We ran DFT-r2SCAN on V8Ga41 in R-3 and found that its average Bader charge of V is 0.74 e and its average Bader charge of Ga is -0.14 e. We ran DFT-r2SCAN on Al2Ni9W in P4/mmm, tetragonal and found that its average Bader charge of W is 0.86 e, its average Bader charge of Ni is -0.54 e and its average Bader charge of Al is 2.00 e. We ran DFT-r2SCAN on GaNi4Si in Pmc21, orthorhombic and found that its average Bader charge of Ni is -0.23 e, its average Bader charge of Ga is 0.39 e and its average Bader charge of Si is 0.54 e. When CuLa2As3O in Pnma, orthorhombic is calculated with DFT-r2SCAN, the average Bader charge of La is 1.80 e, the average Bader charge of Cu is 0.11 e, the average Bader charge of As is -0.78 e and the average Bader charge of O is -1.36 e. We ran DFT-r2SCAN on Al4AuPd3Ca2 in P-4m2, tetragonal and found that its average Bader charge of Ca is 1.44 e, its average Bader charge of Pd is -2.32 e, its average Bader charge of Au is -1.98 e and its average Bader charge of Al is 1.52 e. We ran DFT-r2SCAN on Cu4ScTe4 in I-42m and found that its average Bader charge of Cu is 0.15 e, its average Bader charge of Sc is 1.58 e and its average Bader charge of Te is -0.55 e. We ran r²SCAN+rVV10 on C14H12CuN6O2S2 in P-1 and found that its average Bader charge of Cu is 1.15 e, its average Bader charge of C is 0.44 e, its average Bader charge of O is -1.19 e, its average Bader charge of N is -1.37 e, its average Bader charge of H is 0.24 e and its average Bader charge of S is 0.16 e. When Au2NiSc8 in C2/m, monoclinic is calculated with DFT-r2SCAN, the average Bader charge of Sc is 1.26 e, the average Bader charge of Ni is -3.47 e and the average Bader charge of Au is -3.32 e. We ran DFT-r2SCAN on TmMgGa in P-62m and found that its average Bader charge of Tm is 1.40 e, its average Bader charge of Mg is 1.42 e and its average Bader charge of Ga is -2.81 e. When W5V4Nb in P4/mmm, tetragonal is calculated with DFT-r2SCAN, the average Bader charge of Nb is 0.62 e, the average Bader charge of V is 0.74 e and the average Bader charge of W is -0.72 e. We ran DFT-r2SCAN on Al7Pt4Mg3 in C2/m, monoclinic and found that its average Bader charge of Mg is 1.62 e, its average Bader charge of Pt is -3.87 e and its average Bader charge of Al is 1.52 e. When GaZn2Mg in Cmcm, orthorhombic is calculated with DFT-r2SCAN, the average Bader charge of Mg is 1.59 e, the average Bader charge of Zn is -0.39 e and the average Bader charge of Ga is -0.81 e.